DFT results

DFT-r2SCAN predicts that Cd3V2O8 (cadmium vanadium oxide) [P21/c, No. 14] (temperature: 300) has a four-phonon (4ph) share of scattering among the phonons responsible for heat transport at 300 K from the Peierls–Boltzmann equation in r2SCAN of 23.4 % and a phonon mean-free-path at a normalised accumulated thermal conductivity of 0.5 at 300 K (Peierls–Boltzmann equation, r²SCAN) of 5.6 nm.

DFT-r2SCAN gives Cu3NiPd2O6 (copper nickel palladium oxide) [I4122, No. 98] (temperature: 300) a four-phonon (4ph) share of scattering among the phonons responsible for heat transport at 300 K from the Peierls–Boltzmann equation in r2SCAN of 8.6 %, a phonon mean-free-path at a normalised accumulated thermal conductivity of 0.5 at 300 K (Peierls–Boltzmann equation, r²SCAN) of 164.1 nm and a relative increase in r²SCAN κ_lat at T = 300 K on removing phonon-isotope scattering of 4.9 %.